DFT results

We ran DFT-r2SCAN on an O atom (bonded to 1 In and 2 Ga; 3.88 Å from the defect) at interstitial H (charge +1; as a hydroxyl; nearest metals Ga at 2.5 Å, In at 2.7 Å, In at 2.8 Å, Ga at 3.1 Å and In at 3.1 Å) in amorphous InGaZnO₄ (remark: such values missed their lab check; a learned potential made the glass) and found that its quadrupole coupling C_Q of ¹⁷O is 4.83 MHz and its field-gradient asymmetry η is 0.13.